Computed values

We ran ωB97X-D3(BJ) on gaseous CuCl(OH2)⁻ (doublet, in loosely held pieces, anion of: aquachlorocopper) and found that its r(Cu-Cl) is 2.229 Å and its r(Cu-O) is 3.422 Å.

When the TS of the silylation CuCl(g) + SiH4(g) → Cu(SiH3)(g) + HCl(g) (singlet reaction channel) is calculated with ωB97X-D3(BJ), the Cu-Cl distance (breaking bond) is 2.27 Å, the Mayer bond order of the breaking Cu–Cl bond is 0.61, the H-Si distance (breaking bond) is 2.14 Å, the Mayer bond order of the breaking H–Si bond is 0.22, the length of the forming Cu–Si bond is 2.32 Å and the Mayer's bond order for the nascent copper-silicon bond is 0.79.

When gaseous CuCl(CO)⁺ (doublet, cation of: carbonylchlorocopper) is calculated with ωB97X-D3(BJ), the r(Cu-Cl) is 2.088 Å, the r(Cu-C) is 1.967 Å and the C–Cu–Cl angle is 160 degrees.

We ran ωB97X-D3(BJ) on the activated complex through which CuCl and SiH2Cl2 exchange ligands in the gas phase to form CuH and SiHCl3 (singlet reaction channel) and found that its Cu-Cl distance (breaking bond) is 2.12 Å, its Mayer bond order of the breaking Cu–Cl bond is 0.74, its Si-H distance (breaking bond) is 2.59 Å, its Mayer bond order of the breaking Si–H bond is 0.11, its length of the forming Cu–H bond is 1.48 Å and its Mayer's bond order for the nascent copper-hydrogen bond is 0.82.

When gaseous CuCl(vtms) (vtms: vinyltrimethylsilane) is calculated with PBE0-D3(BJ), the Cu-Cl internuclear separation (center-ligand) is 2.073 Å, the shortest Cu-C distance, centre to ligand is 2.012 Å, the longest Cu-C bond length, centre to ligand is 2.021 Å, the IAO atomic charge at the Cu center is 0.72 e and the atoms-in-molecules (AIM) charge of the central Cu atom is 0.58 e.

When the gas-phase protolysis CuCl + (CH3)2NNH2 → Cu(CH3N(CH3)NH) + HCl is calculated with ωB97X-D3(BJ), the length of the reacting Cu–Cl bond in the first reactant is 2.08 Å, the Mayer's bond order for the reacting copper-chlorine bond in the first-listed reactant is 0.94, the q(Cu) (Hirshfeld, reactant 1) is 0.42 e, the length of the hydrogen–nitrogen bond that reacts in the second reactant is 1.01 Å and the Mayer bond index for the H-N bond that reacts in the second reactant is 0.99.